Calculated properties

When Sc2Ag2CeS6 (space group C2/m) is calculated with r2SCAN meta-GGA, the m<sub>e</sub>* (⊥ ab) is 23 m0.
We ran r2SCAN meta-GGA on ScRhGe (space group P4/nmm) and found that its Sc 3d orbital occupancy per atom is 1.8, its mean energy of the filled scandium 3d states measured from the Fermi level is -2.05 eV, its Rh 4d orbital occupancy per atom is 8.3, its mean energy of the filled rhodium 4d states measured from the Fermi level is -3.10 eV, its Ge 4s orbital occupancy per atom is 1.4 and its mean energy of the filled germanium 4s states measured from the Fermi level is -9.23 eV.
We ran r2SCAN meta-GGA on Ti<sub>3</sub>PdC (space group Cmcm) and found that its V/N is 14.2 Å3/atom.
We ran r2SCAN+rVV10 on CsPt<sub>2</sub>Te<sub>3</sub> (space group R-3m) and found that its E<sub>f</sub> is -0.68 eV/atom.
We ran r2SCAN shifted to the HSE06 gap on Ba<sub>3</sub>La<sub>2</sub>MoO<sub>9</sub> (space group P-3m1) and found that its refractive index at 589 nm (E ⊥ c) is 2.15 and its c-axis refractive index at 589 nm is 2.17.
We ran r2SCAN meta-GGA on CuAuGa<sub>2</sub>O<sub>4</sub> (space group P-6m2) and found that its energy above hull (E<sub>hull</sub>) is 77 meV atom⁻¹, its energy of cohesion is 4.46 eV/atom, its crystal density is 8.40 g/cm3 and its formation energy per atom including spin-orbit coupling is -1.418 eV/atom.
We ran r2SCAN+rVV10 on C<sub>2</sub>H<sub>7</sub>GdO<sub>8</sub>S (space group P-1) and found that its in-plane hole effective mass is 21 m0, its DOS effective mass m*<sub>DOS</sub> (holes) is 15 m0, its valence-band effective DOS at room temperature is 1.4e+21 cm^-3, its VB1–VB2 splitting in the spin channel of the VBM is 0.00 eV and its energy separation between the spin-up and spin-down valence-band maxima is 0.03 eV.
When CaMg<sub>3</sub>Cu<sub>2</sub> (space group P6/mmm) is calculated with r2SCAN meta-GGA, the mean Bader atomic volume of calcium is 16.5 Å³, the mean Bader atomic volume of magnesium is 10.4 Å³ and the mean Bader atomic volume of copper is 38.5 Å³.
We ran r2SCAN meta-GGA on W<sub>4</sub>SiB (space group P4/mcc) and found that its resistivity–mean free path product along the worst axis is 15.5 ×10⁻¹⁶ Ω m².
When Mg3Si2O5(OH)4 (space group P63cm) is calculated with r2SCAN+rVV10, the nearest-neighbour bond length d(H–O) is 0.96 Å, the nearest-neighbour bond length d(Si–O) is 1.59 Å and the nearest-neighbour bond length d(Mg–O) is 2.01 Å.
When K(H<sub>2</sub>SeO<sub>3</sub>)(HSeO<sub>3</sub>) (space group P2<sub>1</sub>/c) is calculated with r2SCAN+rVV10, the E<sub>f</sub> is -1.14 eV/atom. When K(H2SeO3)(HSeO3) (Pbcn) is measured, the formation enthalpy is -1329.1 kJ/mol (polycrystal, 298.15 K, solution calorimetry).
We ran r2SCAN meta-GGA on K<sub>2</sub>BiWO<sub>4</sub>(PO<sub>4</sub>) (space group Ibca) and found that its bulk-to-shear modulus ratio is 2.76, its longitudinal sound velocity v<sub>L</sub> is 4.06 km s⁻¹, its shear wave velocity is 2.01 km s⁻¹, its average acoustic velocity is 2.25 km s⁻¹, its characteristic Debye temperature Θ is 262 K and its minimum lattice thermal conductivity is 0.69 W/(m K).
When PbMnCl<sub>6</sub> (space group C2/c) is calculated with r2SCAN+U+rVV10, the Pb 6s orbital occupancy per atom is 2.0, the centroid of the occupied Pb 6s PDOS (E<sub>VBM</sub> = 0) is -5.84 eV, the Pb 6p orbital occupancy per atom is 1.2, the Mn 3d orbital occupancy per atom is 5.0, the centroid of the occupied Mn 3d PDOS (E<sub>VBM</sub> = 0) is -3.84 eV and the Cl 3p orbital occupancy per atom is 5.4.
We ran r2SCAN meta-GGA on Tm<sub>3</sub>Au<sub>3</sub>Sb<sub>4</sub> (space group I-43d) and found that its V/N is 23.6 Å3/atom.
When Pr2SiO4(CN2) (space group P-1) is calculated with r2SCAN shifted to the HSE06 gap, the index of refraction at 589 nm for light polarized 38° from the c-axis is 1.84, the index of refraction at 48° to the a-axis for a wavelength of 589 nm is 1.86 and the index of refraction at 41° to the b-axis for a wavelength of 589 nm is 2.15.
When Li<sub>6</sub>NBr<sub>3</sub> (space group Fm-3m) is calculated with r2SCAN shifted to the HSE06 gap, the threshold energy for direct absorption of 10 per micrometer is 4.11 eV, the 589 nm absorption coefficient due to k-conserving transitions is 0.00 per μm and the ideal solar cell efficiency η (thickness L = 0.5 μm, direct absorption) is 1.1 %.
When Ta2PdSe7 (space group C2/m) is calculated with r2SCAN+rVV10, the E<sub>f</sub> is -0.70 eV/atom.
When MgV4O8 (space group C2) is calculated with r2SCAN+U, the bulk modulus B<sub>0</sub> is 132 GPa.
We ran HSE06 hybrid DFT on ZnNiF<sub>5</sub> (space group P2<sub>1</sub>/c) and found that its largest unsigned sphere-projected magnetic moment among nickel sites is 0.87 Bohr magnetons.
We ran r2SCAN meta-GGA on PaNiLiSe3 (space group P21/m) and found that its m<sub>h</sub>* (2° from a) is 5.5 m0 and its hole effective mass along b is 5.8 m0.
When HfPtGe (space group Pnma) is calculated with r2SCAN meta-GGA, the total DOS at the Fermi energy calculated with SOC is 0.05 per eV per atom.
We ran r2SCAN+rVV10 on BiSn<sub>3</sub>Se<sub>6</sub> (space group P2<sub>1</sub>/m) and found that its Se 4p orbital occupancy per atom is 4.5 and its mean energy of the filled selenium 4p states measured from the Fermi level is -3.01 eV.
We ran r2SCAN+rVV10 on KZnPuS<sub>3</sub> (space group Cmcm) and found that its nearest-neighbour bond length d(Zn–S) is 2.29 Å, its nearest-neighbour bond length d(Pu–S) is 2.78 Å and its nearest-neighbour bond length d(K–S) is 3.21 Å.
When AgIn<sub>6</sub>Sn (space group P-1) is calculated with r2SCAN meta-GGA, the mean Bader charge on silver atoms is -0.47 e, the mean Bader charge on indium atoms is 0.13 e and the mean Bader charge on tin atoms is -0.28 e.